Calculated properties

Task: estimate the r²SCAN, with independent particles result for MnPdAs [P-62m].
Answer: optical constant k of the film at 193 nm 1.77 and real part of the film's complex refractive index at 193 nm 1.78

Q: What does r2SCAN give for K₃Cd₂SbO₆ [C2/m]?
A: The shear modulus μ is 44 GPa and the Young's modulus (Y) is 114 GPa.

Task: estimate the r2SCAN result for MgNbFe₄ [F-43m].
Answer: total magnetic moment per atom 1.2 μ_B/atom

Task: estimate the TASK result for InAl₂As₃ [Cc].
Answer: computed energy difference ΔE_g between the smallest direct and fundamental band gaps in TASK 0.11 eV

Task: estimate the r2SCAN result for HfMn₃Pd₁₂ [Im-3m].
Answer: ρ_calc 11.13 g/cc, atomisation energy per atom 4.57 eV/atom and electronic DOS g(E_F) 0.724 per eV per atom

Task: estimate the strained cells' levels (r²SCAN, without spin-orbit coupling) result for SrGeOSe2 [P212121].
Answer: electron deformation potential 1.1 eV

Task: estimate the r²SCAN+rVV10 result for LiMn₃Br₈ [R-3m].
Answer: Λ_50 at 300 K (phonon BTE, r2SCAN) 7.4 nm and 4-phonon to total scattering rate ratio for heat-carrying modes (phonon BTE, r2SCAN, 300 K) 9.5 %

Task: estimate the r2SCAN result for HfTaC2 [I41/amd].
Answer: spectral width of the hyperbolic region 0.00 eV, C* 11, perceptual lightness L* 58, a* (+ red, − green) 10, yellowness (b*) -5 and minimum principal-axis plasma energy ħω_p,min 5.18 eV

Q: What does PBE0 give for AlTa₂O₆ [P4₂/mnm]?
A: The computed E_g (direct) is 2.29 eV, the computed band-gap energy (incl. SOC) is 2.18 eV, the ρ_calc is 8.39 g/cc and the signed distance to the hull of all other phases (positive above) is 42 meV atom⁻¹.

Task: estimate the HSE06 result for Cu₂Al₂Te₃Se [C2].
Answer: volume 26 A^3/atom

Task: estimate the AMSET without the carriers' screening of phonons (r²SCAN's bands fitted to HSE06's, with spin-orbit coupling) result for chalcopyrite ZnSiAs2 [I-42d].
Answer: POP share of the total hole scattering rate at 600 K (pure crystal) 88 %, AMSET p-type PF_best/PF_worst at 600 K and the optimal doping for the best axis 1.1, p-type PF_max (AMSET, best axis, 600 K) 42.1 μW/(cm K²), AMSET-predicted p-type electrical conductivity at a carrier density of 10¹⁹ cm⁻³ and T = 600 K 123 S/cm and μ_h (p = 10¹⁹ cm⁻³, 600 K, AMSET) 76 cm²/(V s)

Task: estimate the r²SCAN with independent particles and HSE06's gap, where absorption reaches 1 per μm result for SnGeO4 [Cmmm] (remark: 0.82 eV above the gap).
Answer: absorption onset (α = 1 μm⁻¹) 3.79 eV

Q: What does PBEsol, with the gap widened to HSE06's give for CdSiAsP [I2₁2₁2₁]?
A: The optical dielectric constant ε_∞ with the gap opened to match HSE06 is 10.3 and the total (electronic + ionic) dielectric constant with the gap shifted to that of HSE06 is 12.8.

Task: estimate the r²SCAN+rVV10 result for gray Se.
Answer: total magnetic moment per atom 0.0 μ_B/atom

Task: estimate the HSE06 result for Tl₂Te₃ [C2/c].
Answer: total magnetic moment per atom 0.0 μ_B/atom

Task: estimate the r2SCAN result for ordered Mg₀.₁₂₅Cd₀.₈₇₅O [P3m1].
Answer: ε_∞ (r2SCAN) 5.64

Q: What does HSE06 give for Tl8S3Cl2 [C2/m]?
A: The computed bandgap energy is 1.1 eV.

Task: estimate the r²SCAN+rVV10 result for HfSBr [R3m].
Answer: ρ_calc 6.93 g/cc, signed distance to the hull of all other phases (positive above) 156 meV atom⁻¹, atomisation energy per atom 5.28 eV/atom and electronic DOS g(E_F) 0.48 per eV per atom

Q: What does r2SCAN give for Ca₃Sn [Pm-3m]?
A: The shear modulus μ is 31 GPa and the Young's modulus (Y) is 70 GPa.

Task: estimate the phonons alone in r²SCAN, at 300 K result for Sc₄AsS₄ [I4/m].
Answer: r2SCAN electron mean free path at 300 K, including any spin-orbit correction 8.5 nm and r2SCAN electron-phonon resistivity at 300 K, SOC-corrected where applicable 36.74 micro-ohm cm

Task: estimate the isotropic Eliashberg theory in r²SCAN result for NiPdSi2 [Pmc21].
Answer: superconducting critical temperature T_c (isotropic Migdal–Eliashberg, r2SCAN) 0.0 K

Task: estimate the r2SCAN result for Sr₂OTe [P4/nmm].
Answer: volume 31 A^3/atom

Task: estimate the r²SCAN0 result for tetragonal Y₂Ge₂O₇.
Answer: E_f -2.9 eV/atom

Q: What does HSE06 give for SrC₄H₄O₆·H₂O [P2₁]?
A: The computed bandgap energy is 6.5 eV.

Q: What does r2SCAN give for MnNi₄Al₃ [Im-3m]?
A: The computed bandgap energy is 0.0 eV.

Experimentally, MgCu2 (Fd-3m) has a bulk modulus of 88 GPa (single crystal, 300 K, adiabatic, from single-crystal elastic constants).
Task: estimate the r²SCAN+rVV10 result for cubic Laves phase MgCu₂.
Answer: K_0 107 GPa

Q: What does r2SCAN give for HfNbN2 [P4/mmm]?
A: The ρ_calc is 11.13 g/cc, the signed distance to the hull of all other phases (positive above) is 129 meV atom⁻¹, the atomisation energy per atom is 7.12 eV/atom and the electronic DOS g(E_F) is 0.43 per eV per atom.

Q: What does r²SCAN+rVV10 give for Sr2RhO3 [Immm]?
A: The E_f is -2.3 eV/atom.

Q: What does r2SCAN give for GaSiO3 [C2/c]?
A: The volume is 15 A^3/atom.

Task: estimate the r2SCAN result for Ca₂PbSiN₄ [I-42m].
Answer: ρ_calc 5.12 g/cc, signed distance to the hull of all other phases (positive above) 381 meV atom⁻¹ and atomisation energy per atom 4.44 eV/atom

Task: estimate the HSE06 result for CsGdCdTe₃ [Cmcm].
Answer: computed E_g (direct) 2.31 eV

Task: estimate the r²SCAN+rVV10 result for the (210) surface of Pb7SnTe8 [Fm-3m].
Answer: specific surface energy 0.4 J/m2